First-principles data

Calculations on trigonal Sn2Ge5Si (P3m1) (under uniaxial strain of -3% in the [0001] direction) with r2SCAN yield an energy relative to the unstrained cell of 9.610 meV/atom and a uniaxial stress, positive in tension of -4.060 GPa.

Calculations on tetragonal SrSnP (P4/nmm) with MACE-MPA-0 (machine-learned potential) (remark: without LO-TO splitting) yield a top optical phonon of 330 cm-1.

Calculations on hexagonal WMoS4 (P-6m2) (+4.5% (0001) biaxial strain) with r2SCAN+D3(BJ) yield a lattice constant a of 3.311 Å, a lattice constant c of 12.16 Å, a density of 5.865 g/cm³, a mean distance to the nearest neighbour of 2.438 Å, a shortest distance from S to its first shell of neighbours of 2.437 Å and a longest distance from S to its first shell of neighbours of 2.440 Å.

With PBEsol, we obtain for hexagonal RbCuTe (P63/mmc) (remark: doubtful) a static permittivity of 11.7.

Calculations on trigonal Ca3Ag2 (P-3m1) with PBEsol yield a bulk modulus of 32 GPa.

Calculations on cubic BaSi2 (P4332) with LDA (remark: doubtful: it includes the strain energy of another functional's geometry) yield an energy of formation of -0.41 eV/atom. As measured, BaSi2 (Pnma) has a formation enthalpy of -36.6 kcal/mol (298 K).

Calculations on monoclinic Pd2GaAl2 (C2/m) with HSE12s yield a calculated band gap of 0.00 eV.

With HSE06, we obtain for orthorhombic ZrPb2 (Cmcm) a bulk modulus of 80 GPa.

Calculations on orthorhombic Ba2SrCaTe4 (Cmmm) with r2SCAN yield a volume of 39.9 Å³/atom.

With EAM (force field), we obtain for monoclinic TiNi2Pt2 (C2/m) a transverse speed of sound in a polycrystal of 1.905 km/s and an elastic Debye temperature of 268.8 K.

With rVV10, we obtain for trigonal InBiCl6 (P312) a lowest optical phonon at the zone centre (negative if imaginary) of 29.76 cm⁻¹.

Calculations on rhombohedral KRhO2 (R-3m) with HSE06 yield a calculated smallest direct gap of 3.571 eV.